Simulation summary

compound, space group, theory, result
Rh₂PdIn₃, No. 164, r2SCAN, states at the Fermi level per eV per atom of its element (Rh 4d) 0.70; states at the Fermi level per eV per atom of its element (Pd 4d) 0.28; states at the Fermi level per eV per atom of its element (In 5s) 0.032; states at the Fermi level per eV per atom of its element (In 5p) 0.26
YNi₄Ga, No. 65, r2SCAN, states at the Fermi level per eV per atom of its element (Y 4d) 0.33; states at the Fermi level per eV per atom of its element (Ni 3d) 0.47; states at the Fermi level per eV per atom of its element (Ga 4s) 0.041; states at the Fermi level per eV per atom of its element (Ga 4p) 0.24
Ir2Al3, P-3m1, r2SCAN, states at the Fermi level per eV per atom of its element (Ir 5d) 0.63; states at the Fermi level per eV per atom of its element (Al 3p) 0.36
La₅SbSe₄, No. 71, r2SCAN+rVV10, states at the Fermi level per eV per atom of its element (La 5d) 0.80; states at the Fermi level per eV per atom of its element (La 4f) 0.19; states at the Fermi level per eV per atom of its element (Sb 5s) 0.003; states at the Fermi level per eV per atom of its element (Sb 5p) 0.11; states at the Fermi level per eV per atom of its element (Se 4p) 0.063
LaMg₂PtGe, No. 107, r2SCAN, states at the Fermi level per eV per atom of its element (La 5d) 0.56; states at the Fermi level per eV per atom of its element (La 4f) 0.068; states at the Fermi level per eV per atom of its element (Pt 5d) 0.15; states at the Fermi level per eV per atom of its element (Ge 4s) 0.024; states at the Fermi level per eV per atom of its element (Ge 4p) 0.33
Hf₅Mn₄Co, No. 123, r2SCAN, states at the Fermi level per eV per atom of its element (Hf 5d) 0.55; states at the Fermi level per eV per atom of its element (Mn 3d) 0.90; states at the Fermi level per eV per atom of its element (Co 3d) 0.21
Mn₂Rh₄GaGe, No. 166, r2SCAN, states at the Fermi level per eV per atom of its element (Mn 3d) 0.14; states at the Fermi level per eV per atom of its element (Rh 4d) 0.12; states at the Fermi level per eV per atom of its element (Ga 4s) 0.011; states at the Fermi level per eV per atom of its element (Ga 4p) 0.081; states at the Fermi level per eV per atom of its element (Ge 4s) 0.012; states at the Fermi level per eV per atom of its element (Ge 4p) 0.10
Sr4AgAu2, Cm, r2SCAN, states at the Fermi level per eV per atom of its element (Sr 4d) 0.70; states at the Fermi level per eV per atom of its element (Ag 4d) 0.023; states at the Fermi level per eV per atom of its element (Au 5d) 0.036
Np₃(SH)S₅, No. 36, r2SCAN, states at the Fermi level per eV per atom of its element (Np 6d) 0.061; states at the Fermi level per eV per atom of its element (Np 5f) 1.01; states at the Fermi level per eV per atom of its element (H 1s) 0.005; states at the Fermi level per eV per atom of its element (S 3p) 0.12
Sc₄MgZn₃, No. 123, r2SCAN, states at the Fermi level per eV per atom of its element (Sc 3d) 1.26; states at the Fermi level per eV per atom of its element (Zn 3d) 0.022
CaAgZnAl, No. 216, r2SCAN, states at the Fermi level per eV per atom of its element (Ca 3d) 0.47; states at the Fermi level per eV per atom of its element (Ag 4d) 0.048; states at the Fermi level per eV per atom of its element (Zn 3d) 0.007; states at the Fermi level per eV per atom of its element (Al 3p) 0.45
MgNi₅Zn₄, No. 123, r2SCAN, states at the Fermi level per eV per atom of its element (Ni 3d) 0.33; states at the Fermi level per eV per atom of its element (Zn 3d) 0.009
BaCr₂As₂, No. 139, r2SCAN, states at the Fermi level per eV per atom of its element (Ba 5d) 0.16; states at the Fermi level per eV per atom of its element (Cr 3d) 0.86; states at the Fermi level per eV per atom of its element (As 4s) 0.023; states at the Fermi level per eV per atom of its element (As 4p) 0.37
Zr3NiAl2N, Fd-3m, r2SCAN, states at the Fermi level per eV per atom of its element (Zr 4d) 0.45; states at the Fermi level per eV per atom of its element (Ni 3d) 0.19; states at the Fermi level per eV per atom of its element (Al 3p) 0.11; states at the Fermi level per eV per atom of its element (N 2p) 0.033
EuThPd₂, No. 11, r2SCAN, states at the Fermi level per eV per atom of its element (Eu 5d) 0.60; states at the Fermi level per eV per atom of its element (Eu 4f) 0.55; states at the Fermi level per eV per atom of its element (Th 6d) 0.93; states at the Fermi level per eV per atom of its element (Th 5f) 0.21; states at the Fermi level per eV per atom of its element (Pd 4d) 0.11
Ca2Au3Al2, Cmcm, r2SCAN, states at the Fermi level per eV per atom of its element (Ca 3d) 0.36; states at the Fermi level per eV per atom of its element (Au 5d) 0.054; states at the Fermi level per eV per atom of its element (Al 3p) 0.38
MnPd₃Pt, No. 63, r2SCAN, states at the Fermi level per eV per atom of its element (Mn 3d) 0.20; states at the Fermi level per eV per atom of its element (Pd 4d) 0.90; states at the Fermi level per eV per atom of its element (Pt 5d) 1.29
Dy₂ReC₂, No. 62, r2SCAN, states at the Fermi level per eV per atom of its element (Dy 5d) 0.42; states at the Fermi level per eV per atom of its element (Re 5d) 0.48; states at the Fermi level per eV per atom of its element (C 2p) 0.13
Hf2WIn, P4/mmm, r2SCAN, states at the Fermi level per eV per atom of its element (Hf 5d) 0.46; states at the Fermi level per eV per atom of its element (W 5d) 0.59; states at the Fermi level per eV per atom of its element (In 5s) 0.007; states at the Fermi level per eV per atom of its element (In 5p) 0.24
Ca₃Pd₃Sn, No. 63, r2SCAN, states at the Fermi level per eV per atom of its element (Ca 3d) 0.35; states at the Fermi level per eV per atom of its element (Pd 4d) 0.25; states at the Fermi level per eV per atom of its element (Sn 5s) 0.069; states at the Fermi level per eV per atom of its element (Sn 5p) 0.69
Na₂CeThTe₄, No. 10, r2SCAN+rVV10, states at the Fermi level per eV per atom of its element (Ce 5d) 0.85; states at the Fermi level per eV per atom of its element (Ce 4f) 1.94; states at the Fermi level per eV per atom of its element (Th 6d) 1.73; states at the Fermi level per eV per atom of its element (Th 5f) 0.32; states at the Fermi level per eV per atom of its element (Te 5s) 0.004; states at the Fermi level per eV per atom of its element (Te 5p) 0.085
LiPaTiSe4, Imma, r2SCAN+rVV10, states at the Fermi level per eV per atom of its element (Pa 6d) 0.14; states at the Fermi level per eV per atom of its element (Pa 5f) 0.68; states at the Fermi level per eV per atom of its element (Ti 3d) 1.28; states at the Fermi level per eV per atom of its element (Se 4p) 0.037
TiRh₄Ir, No. 65, r2SCAN, states at the Fermi level per eV per atom of its element (Ti 3d) 0.52; states at the Fermi level per eV per atom of its element (Rh 4d) 1.01; states at the Fermi level per eV per atom of its element (Ir 5d) 0.54
Cr4P3, Cmcm, r2SCAN, states at the Fermi level per eV per atom of its element (Cr 3d) 0.71; states at the Fermi level per eV per atom of its element (P 3p) 0.16